Simulation summary

crystal	symmetry	case	theory	result
BaRhIrO6	P312	at 600 K	r²SCAN	median speed (heat carriers along the worst direction) 1.5 km/s; median lifetime (heat carriers along the worst direction) 5.7 ps
ErBi2O4I	P4/mmm, no. 123	at T = 300 K	r²SCAN	median speed (heat carriers along the best direction) 1.7 km/s; median lifetime (heat carriers along the best direction) 9.6 ps
niobium tetrabromide	C2/m, no. 12	at T = 300 K	r2SCAN+rVV10	median speed (heat carriers along the best direction) 1.6 km/s; median lifetime (heat carriers along the best direction) 5.6 ps
Al2(SeO3)3	P63/m	at 300 K	r²SCAN	median speed (heat carriers along the best direction) 2.9 km/s; median lifetime (heat carriers along the best direction) 13 ps
CsIn7S9	Pmmn, no. 59	at T = 600 K	r2SCAN+rVV10	median speed (heat carriers along the worst direction) 0.97 km/s; median lifetime (heat carriers along the worst direction) 6.5 ps
ThFeAsN	P4/nmm, no. 129	at T = 300 K	r²SCAN	median speed (heat carriers along the worst direction) 1.7 km/s; median lifetime (heat carriers along the worst direction) 100 ps
germanium monosulfide	P63mc, no. 186	at T = 300 K	r2SCAN+rVV10	median speed (heat carriers along the worst direction) 1.4 km/s; median lifetime (heat carriers along the worst direction) 3.2 ps
WMoSe2S2	P3m1, no. 156	at T = 600 K	r2SCAN+rVV10	median speed (heat carriers along the best direction) 2.5 km/s; median lifetime (heat carriers along the best direction) 21 ps
Cs2Zn3O4	Ibam, no. 72	at T = 300 K	r²SCAN	median speed (heat carriers along the best direction) 1.6 km/s; median lifetime (heat carriers along the best direction) 2.8 ps
Sr3InP3	Pnma, no. 62	at T = 600 K	r2SCAN+rVV10	median speed (heat carriers along the worst direction) 1.5 km/s; median lifetime (heat carriers along the worst direction) 7.3 ps
SrNb2O4	Pbcm, no. 57	at T = 600 K	r²SCAN	median speed (heat carriers along the best direction) 2.9 km/s; median lifetime (heat carriers along the best direction) 4.3 ps
α-Cu3V2O8	P-1	at 600 K	r²SCAN	median speed (heat carriers along the best direction) 2.1 km/s; median lifetime (heat carriers along the best direction) 1.4 ps
NaSmS2	R-3m, no. 166	at T = 300 K	r²SCAN	median speed (heat carriers along the best direction) 1.8 km/s; median lifetime (heat carriers along the best direction) 7.1 ps
MnVSbO6	Pbcn, no. 60	at T = 300 K	r2SCAN+U	median speed (heat carriers along the best direction) 3.1 km/s; median lifetime (heat carriers along the best direction) 10 ps
SrMn2AsP	I4mm, no. 107	at T = 300 K	r²SCAN	median speed (heat carriers along the worst direction) 1.9 km/s; median lifetime (heat carriers along the worst direction) 10 ps
Sr2TeI2	P-3m1, no. 164	at T = 300 K	r2SCAN+rVV10	median speed (heat carriers along the best direction) 1.1 km/s; median lifetime (heat carriers along the best direction) 17 ps